DFT results

Calculations on cubic K2HfF6 [Fm-3m] with G0W0 from r2SCAN yield a calculated direct–fundamental quasiparticle gap difference (G₀W₀, electron–hole interaction neglected) of 0.00 eV.

With G0W0 from r2SCAN, we obtain for triclinic Ti4SnO10 [P-1] a calculated direct–fundamental quasiparticle gap difference (G₀W₀, electron–hole interaction neglected) of 0.00 eV.

Calculations on CaSc2O4 [Pnma] with G0W0 from r2SCAN yield a calculated direct–fundamental quasiparticle gap difference (G₀W₀, electron–hole interaction neglected) of 0.00 eV.

Calculations on Mg3V2O8 [Cmce] with G0W0 from r2SCAN yield a calculated direct–fundamental quasiparticle gap difference (G₀W₀, electron–hole interaction neglected) of 0.00 eV.

Calculations on β-Sr2SiO4 [P21/c] with G0W0 from r2SCAN yield a calculated direct–fundamental quasiparticle gap difference (G₀W₀, electron–hole interaction neglected) of 0.03 eV.

Calculations on trigonal Lu2O2S [P-3m1] with G0W0 from r2SCAN yield a calculated direct–fundamental quasiparticle gap difference (G₀W₀, electron–hole interaction neglected) of 0.04 eV.

With G0W0 from r2SCAN, we obtain for delafossite AgInO2 [R-3m] a calculated direct–fundamental quasiparticle gap difference (G₀W₀, electron–hole interaction neglected) of 0.89 eV.

Calculations on rhombohedral HgCd2O3 [R-3m] with G0W0 from r2SCAN yield a calculated direct–fundamental quasiparticle gap difference (G₀W₀, electron–hole interaction neglected) of 0.16 eV.

With G0W0 from r2SCAN, we obtain for monoclinic HfGe2O6 [C2/c] a calculated direct–fundamental quasiparticle gap difference (G₀W₀, electron–hole interaction neglected) of 0.04 eV.

With G0W0 from r2SCAN, we obtain for L-SbOF [Pnma] a calculated direct–fundamental quasiparticle gap difference (G₀W₀, electron–hole interaction neglected) of 0.38 eV.

Calculations on Ba3In4O9 [R32] with G0W0 from r2SCAN yield a calculated direct–fundamental quasiparticle gap difference (G₀W₀, electron–hole interaction neglected) of 0.02 eV.

With G0W0 from r2SCAN, we obtain for orthorhombic InAl4Sb5 [Imm2] a calculated direct–fundamental quasiparticle gap difference (G₀W₀, electron–hole interaction neglected) of 0.05 eV.

With G0W0 from r2SCAN, we obtain for La3RhO6 [R-3] a calculated direct–fundamental quasiparticle gap difference (G₀W₀, electron–hole interaction neglected) of 0.04 eV.

Calculations on post-perovskite MgGeO3 [Cmcm] with G0W0 from r2SCAN yield a calculated direct–fundamental quasiparticle gap difference (G₀W₀, electron–hole interaction neglected) of 0.03 eV.

Calculations on rhombohedral ScAsO3 [R3m] with G0W0 from r2SCAN yield a calculated direct–fundamental quasiparticle gap difference (G₀W₀, electron–hole interaction neglected) of 0.32 eV.

Calculations on alacranite (As8S9) with G0W0 from r2SCAN yield a calculated direct–fundamental quasiparticle gap difference (G₀W₀, electron–hole interaction neglected) of 0.00 eV.

With G0W0 from r2SCAN, we obtain for orthorhombic NdNb2O6F [Imma] (remark: 4f levels left out) a calculated direct–fundamental quasiparticle gap difference (G₀W₀, electron–hole interaction neglected) of 0.23 eV.

Calculations on tetragonal Ti3Sn2O10 [P42/mnm] with G0W0 from r2SCAN yield a calculated direct–fundamental quasiparticle gap difference (G₀W₀, electron–hole interaction neglected) of 0.00 eV.